First-principles data

When a (11-20) slab of Hg3ZnTe4 (space group R3m) (11.3 Å slab) is calculated with HISS, the calculated smallest direct gap is 1.511 eV. We ran rev-vdW-DF2 on ScHf3Te8 (space group C2/m) and found that its density of states within about 0.4 eV of the Fermi level is 0.277 states/eV per atom.